Simulation summary

In4BiTe2 (space group I41/amd) was studied in r²SCAN+rVV10, where its Fermi-level DOS projected onto In 5s orbitals (per eV per In atom) equals 0.21, its Fermi-level DOS projected onto In 5p orbitals (per eV per In atom) equals 0.24, its Fermi-level DOS projected onto Bi 6s orbitals (per eV per Bi atom) equals 0.062, its Fermi-level DOS projected onto Bi 6p orbitals (per eV per Bi atom) equals 0.49, its Fermi-level DOS projected onto Te 5s orbitals (per eV per Te atom) equals 0.028 and its Fermi-level DOS projected onto Te 5p orbitals (per eV per Te atom) equals 0.25.
Within DFT-r2SCAN, GaZnAg$_{2}$Ba (space group Imm2, No. 44) is found to have a Fermi-level DOS projected onto Ba 5d orbitals (per eV per Ba atom) of 0.60, a Fermi-level DOS projected onto Ag 4d orbitals (per eV per Ag atom) of 0.055, a Fermi-level DOS projected onto Zn 3d orbitals (per eV per Zn atom) of 0.010, a Fermi-level DOS projected onto Ga 4s orbitals (per eV per Ga atom) of 0.040 and a Fermi-level DOS projected onto Ga 4p orbitals (per eV per Ga atom) of 1.08.
NbSc$_{6}$O$_{12}$ (space group R$\bar{3}$, No. 148) was studied in DFT-r2SCAN, where its Fermi-level DOS projected onto Sc 3d orbitals (per eV per Sc atom) equals 0.043, its Fermi-level DOS projected onto Nb 4d orbitals (per eV per Nb atom) equals 0.034 and its Fermi-level DOS projected onto O 2p orbitals (per eV per O atom) equals 0.65.
Sn$_{2}$V$_{3}$Ta$_{3}$ (space group R32, No. 155) was studied in DFT-r2SCAN, where its Fermi-level DOS projected onto Ta 5d orbitals (per eV per Ta atom) equals 0.90, its Fermi-level DOS projected onto V 3d orbitals (per eV per V atom) equals 1.42, its Fermi-level DOS projected onto Sn 5s orbitals (per eV per Sn atom) equals 0.012 and its Fermi-level DOS projected onto Sn 5p orbitals (per eV per Sn atom) equals 0.15.
Within DFT-r2SCAN, Sr$_{3}$Ba$_{2}$Ge$_{4}$ (space group P2$_{1}$/c, No. 14) is found to have a Fermi-level DOS projected onto Ba 5d orbitals (per eV per Ba atom) of 0.40, a Fermi-level DOS projected onto Sr 4d orbitals (per eV per Sr atom) of 0.42, a Fermi-level DOS projected onto Ge 4s orbitals (per eV per Ge atom) of 0.004 and a Fermi-level DOS projected onto Ge 4p orbitals (per eV per Ge atom) of 0.73.
Sn$_{3}$GaIn$_{12}$ (space group P4/mmm, No. 123) was studied in DFT-r2SCAN, where its Fermi-level DOS projected onto In 5s orbitals (per eV per In atom) equals 0.13, its Fermi-level DOS projected onto In 5p orbitals (per eV per In atom) equals 0.28, its Fermi-level DOS projected onto Ga 4s orbitals (per eV per Ga atom) equals 0.11, its Fermi-level DOS projected onto Ga 4p orbitals (per eV per Ga atom) equals 0.35, its Fermi-level DOS projected onto Sn 5s orbitals (per eV per Sn atom) equals 0.082 and its Fermi-level DOS projected onto Sn 5p orbitals (per eV per Sn atom) equals 0.46.
Within DFT-r2SCAN, In$_{5}$CrY (space group P4/mmm, No. 123) is found to have a Fermi-level DOS projected onto Y 4d orbitals (per eV per Y atom) of 0.42, a Fermi-level DOS projected onto Cr 3d orbitals (per eV per Cr atom) of 0.50, a Fermi-level DOS projected onto In 5s orbitals (per eV per In atom) of 0.074 and a Fermi-level DOS projected onto In 5p orbitals (per eV per In atom) of 0.24.
Within DFT-r2SCAN, CdPt$_{5}$P (space group P4/mmm, No. 123) is found to have a Fermi-level DOS projected onto Pt 5d orbitals (per eV per Pt atom) of 0.43, a Fermi-level DOS projected onto Cd 4d orbitals (per eV per Cd atom) of 0.010 and a Fermi-level DOS projected onto P 3p orbitals (per eV per P atom) of 0.16.
Within DFT-r2SCAN, Ga$_{2}$ZnIrBa (space group P4/mmm, No. 123) is found to have a Fermi-level DOS projected onto Ba 5d orbitals (per eV per Ba atom) of 1.39, a Fermi-level DOS projected onto Ir 5d orbitals (per eV per Ir atom) of 0.66, a Fermi-level DOS projected onto Zn 3d orbitals (per eV per Zn atom) of 0.010, a Fermi-level DOS projected onto Ga 4s orbitals (per eV per Ga atom) of 0.019 and a Fermi-level DOS projected onto Ga 4p orbitals (per eV per Ga atom) of 0.36.
Within DFT-r2SCAN, RuBi$_{2}$Ba$_{3}$O$_{9}$ (space group P$\bar{3}$c1, No. 165) is found to have a Fermi-level DOS projected onto Ba 5d orbitals (per eV per Ba atom) of 0.007, a Fermi-level DOS projected onto Bi 6s orbitals (per eV per Bi atom) of 0.20, a Fermi-level DOS projected onto Bi 6p orbitals (per eV per Bi atom) of 0.060, a Fermi-level DOS projected onto Ru 4d orbitals (per eV per Ru atom) of 0.19 and a Fermi-level DOS projected onto O 2p orbitals (per eV per O atom) of 0.13.
Within DFT-r2SCAN, NiFeTi$_{2}$ (space group P4/mmm, No. 123) is found to have a Fermi-level DOS projected onto Ti 3d orbitals (per eV per Ti atom) of 0.94, a Fermi-level DOS projected onto Fe 3d orbitals (per eV per Fe atom) of 0.45 and a Fermi-level DOS projected onto Ni 3d orbitals (per eV per Ni atom) of 0.73.
ZnScGe (space group P6$_{3}$/mmc, No. 194) was studied in DFT-r2SCAN, where its Fermi-level DOS projected onto Sc 3d orbitals (per eV per Sc atom) equals 0.34, its Fermi-level DOS projected onto Zn 3d orbitals (per eV per Zn atom) equals 0.007, its Fermi-level DOS projected onto Ge 4s orbitals (per eV per Ge atom) equals 0.006 and its Fermi-level DOS projected onto Ge 4p orbitals (per eV per Ge atom) equals 0.088.
Pd3GaSn (space group P21/m) was studied in DFT-r2SCAN, where its Fermi-level DOS projected onto Pd 4d orbitals (per eV per Pd atom) equals 0.18, its Fermi-level DOS projected onto Ga 4s orbitals (per eV per Ga atom) equals 0.080, its Fermi-level DOS projected onto Ga 4p orbitals (per eV per Ga atom) equals 0.25, its Fermi-level DOS projected onto Sn 5s orbitals (per eV per Sn atom) equals 0.095 and its Fermi-level DOS projected onto Sn 5p orbitals (per eV per Sn atom) equals 0.30.
Within DFT-r2SCAN, TiW2 (space group P-3m1) is found to have a Fermi-level DOS projected onto Ti 3d orbitals (per eV per Ti atom) of 1.05 and a Fermi-level DOS projected onto W 5d orbitals (per eV per W atom) of 0.43.
PbTlCd$_{2}$Eu$_{4}$ (space group P4/mmm, No. 123) was studied in DFT-r2SCAN, where its Fermi-level DOS projected onto Pb 6p orbitals (per eV per Pb atom) equals 0.34.
orthorhombic Sn6RuCe3 (space group Cmcm, No. 63) was studied in DFT-r2SCAN, where its Fermi-level DOS projected onto Ce 5d orbitals (per eV per Ce atom) equals 0.49, its Fermi-level DOS projected onto Ce 4f orbitals (per eV per Ce atom) equals 0.60, its Fermi-level DOS projected onto Ru 4d orbitals (per eV per Ru atom) equals 0.85, its Fermi-level DOS projected onto Sn 5s orbitals (per eV per Sn atom) equals 0.038 and its Fermi-level DOS projected onto Sn 5p orbitals (per eV per Sn atom) equals 0.28.
Within DFT-r2SCAN, Ir$_{5}$MgSc$_{2}$B$_{2}$ (space group P4/mbm, No. 127) is found to have a Fermi-level DOS projected onto Sc 3d orbitals (per eV per Sc atom) of 0.45, a Fermi-level DOS projected onto Ir 5d orbitals (per eV per Ir atom) of 0.24 and a Fermi-level DOS projected onto B 2p orbitals (per eV per B atom) of 0.13.
Within DFT-r2SCAN, Y2Rh3Sn5 (space group Cmc21) is found to have a Fermi-level DOS projected onto Y 4d orbitals (per eV per Y atom) of 0.48, a Fermi-level DOS projected onto Rh 4d orbitals (per eV per Rh atom) of 0.37, a Fermi-level DOS projected onto Sn 5s orbitals (per eV per Sn atom) of 0.040 and a Fermi-level DOS projected onto Sn 5p orbitals (per eV per Sn atom) of 0.29.
Within DFT-r2SCAN, Y3Cu2Ga9 (space group Immm) is found to have a Fermi-level DOS projected onto Y 4d orbitals (per eV per Y atom) of 0.76, a Fermi-level DOS projected onto Cu 3d orbitals (per eV per Cu atom) of 0.13, a Fermi-level DOS projected onto Ga 4s orbitals (per eV per Ga atom) of 0.063 and a Fermi-level DOS projected onto Ga 4p orbitals (per eV per Ga atom) of 0.20.
Within DFT-r2SCAN, Sn$_{2}$AuBa (space group C2/c, No. 15) is found to have a Fermi-level DOS projected onto Ba 5d orbitals (per eV per Ba atom) of 0.32, a Fermi-level DOS projected onto Au 5d orbitals (per eV per Au atom) of 0.10, a Fermi-level DOS projected onto Sn 5s orbitals (per eV per Sn atom) of 0.036 and a Fermi-level DOS projected onto Sn 5p orbitals (per eV per Sn atom) of 0.40.
AlAuBa (space group P4/nmm, No. 129) was studied in DFT-r2SCAN, where its Fermi-level DOS projected onto Ba 5d orbitals (per eV per Ba atom) equals 0.72, its Fermi-level DOS projected onto Au 5d orbitals (per eV per Au atom) equals 0.076 and its Fermi-level DOS projected onto Al 3p orbitals (per eV per Al atom) equals 0.51.
Within DFT-r2SCAN, Zn$_{4}$Pd$_{5}$Mn (space group P4/mmm, No. 123) is found to have a Fermi-level DOS projected onto Mn 3d orbitals (per eV per Mn atom) of 0.23, a Fermi-level DOS projected onto Pd 4d orbitals (per eV per Pd atom) of 0.10 and a Fermi-level DOS projected onto Zn 3d orbitals (per eV per Zn atom) of 0.007.
Rh$_{2}$MnZr$_{3}$ (space group P4/mmm, No. 123) was studied in DFT-r2SCAN, where its Fermi-level DOS projected onto Zr 4d orbitals (per eV per Zr atom) equals 0.69, its Fermi-level DOS projected onto Mn 3d orbitals (per eV per Mn atom) equals 0.51 and its Fermi-level DOS projected onto Rh 4d orbitals (per eV per Rh atom) equals 0.50.
Within DFT-r2SCAN, Nb$_{2}$As (space group Pmma, No. 51) is found to have a Fermi-level DOS projected onto Nb 4d orbitals (per eV per Nb atom) of 0.58, a Fermi-level DOS projected onto As 4s orbitals (per eV per As atom) of 0.011 and a Fermi-level DOS projected onto As 4p orbitals (per eV per As atom) of 0.069.
La4SnBiSe2 (space group P2/m) was studied in r²SCAN+rVV10, where its Fermi-level DOS projected onto La 5d orbitals (per eV per La atom) equals 0.44, its Fermi-level DOS projected onto La 4f orbitals (per eV per La atom) equals 0.078, its Fermi-level DOS projected onto Sn 5s orbitals (per eV per Sn atom) equals 0.001, its Fermi-level DOS projected onto Sn 5p orbitals (per eV per Sn atom) equals 0.16, its Fermi-level DOS projected onto Bi 6s orbitals (per eV per Bi atom) equals 0.001 and its Fermi-level DOS projected onto Bi 6p orbitals (per eV per Bi atom) equals 0.085.
Within r²SCAN+rVV10, Pb2U3Se8 (space group C2/m) is found to have a Fermi-level DOS projected onto Pb 6s orbitals (per eV per Pb atom) of 0.002, a Fermi-level DOS projected onto Pb 6p orbitals (per eV per Pb atom) of 0.023, a Fermi-level DOS projected onto U 6d orbitals (per eV per U atom) of 0.11, a Fermi-level DOS projected onto U 5f orbitals (per eV per U atom) of 1.43 and a Fermi-level DOS projected onto Se 4p orbitals (per eV per Se atom) of 0.033.
Al$_{2}$IrZr$_{6}$ (space group P$\bar{6}$2m, No. 189) was studied in DFT-r2SCAN, where its Fermi-level DOS projected onto Zr 4d orbitals (per eV per Zr atom) equals 1.25, its Fermi-level DOS projected onto Ir 5d orbitals (per eV per Ir atom) equals 0.39 and its Fermi-level DOS projected onto Al 3p orbitals (per eV per Al atom) equals 0.38.
HfTa2Mn9 (space group R-3m) was studied in DFT-r2SCAN, where its Fermi-level DOS projected onto Hf 5d orbitals (per eV per Hf atom) equals 0.56, its Fermi-level DOS projected onto Ta 5d orbitals (per eV per Ta atom) equals 0.79 and its Fermi-level DOS projected onto Mn 3d orbitals (per eV per Mn atom) equals 0.52.
Within DFT-r2SCAN, Zn$_{7}$Mn$_{3}$ (space group C2/m, No. 12) is found to have a Fermi-level DOS projected onto Mn 3d orbitals (per eV per Mn atom) of 0.69 and a Fermi-level DOS projected onto Zn 3d orbitals (per eV per Zn atom) of 0.009.
Within DFT-r2SCAN, Zn$_{15}$Pd$_{2}$La$_{2}$ (space group R$\bar{3}$m, No. 166) is found to have a Fermi-level DOS projected onto La 5d orbitals (per eV per La atom) of 1.05, a Fermi-level DOS projected onto La 4f orbitals (per eV per La atom) of 0.097, a Fermi-level DOS projected onto Pd 4d orbitals (per eV per Pd atom) of 0.19 and a Fermi-level DOS projected onto Zn 3d orbitals (per eV per Zn atom) of 0.009.
Within DFT-r2SCAN, Sn$_{3}$InMg$_{2}$ (space group Cmmm, No. 65) is found to have a Fermi-level DOS projected onto In 5s orbitals (per eV per In atom) of 0.13, a Fermi-level DOS projected onto In 5p orbitals (per eV per In atom) of 0.29, a Fermi-level DOS projected onto Sn 5s orbitals (per eV per Sn atom) of 0.076 and a Fermi-level DOS projected onto Sn 5p orbitals (per eV per Sn atom) of 0.46.
Within DFT-r2SCAN, FeCo$_{2}$Si (space group P4/mmm, No. 123) is found to have a Fermi-level DOS projected onto Co 3d orbitals (per eV per Co atom) of 0.15, a Fermi-level DOS projected onto Fe 3d orbitals (per eV per Fe atom) of 0.33 and a Fermi-level DOS projected onto Si 3p orbitals (per eV per Si atom) of 0.20.